crystal & case & method & remark & result \\
\hline
C-type Y$_{2}$O$_{3}$ & substitutional antimony impurity at the yttrium site (Sb$_{\mathrm{Y}}$), charge +2, on the Y site with 6 O at 2.28 Å, atom: Y with 6 O at 2.21 to 2.43 Å, 3.5 Å from the defect & r²SCAN ΔSCF & such values missed their lab check, which had only other elements & core-level Y 3d binding-energy shift (relative to the same site in the perfect crystal) 0.72 eV; core-level Y 3d binding-energy shift (relative to the mean over Y's sites in the perfect crystal) 0.70 eV; initial-state part of the Y 3d shift (relative to the same site in the perfect crystal) 0.72 eV; final-state (screening) part of the Y 3d shift (relative to the same site in the perfect crystal) 0.00 eV \\
non-crystalline Y$_{2}$O$_{3}$ layer over a non-crystalline SiO$_{2}$ underlayer & Y atom (bonded to 5 O at 2.14 to 2.32 Å; 2.1 Å into the amorphous Y2O3 from the interface) in a stack & PBEsol ΔSCF on HSE06 geometries & atoms' shifts narrowly missed their lab check; one small model of the interface & core-level Y 3d binding-energy shift (relative to the mean line inside the amorphous Y2O3) 0.46 eV; initial-state part of the Y 3d shift (relative to the mean line inside the amorphous Y2O3) 0.35 eV; final-state (screening) part of the Y 3d shift (relative to the mean line inside the amorphous Y2O3) 0.11 eV \\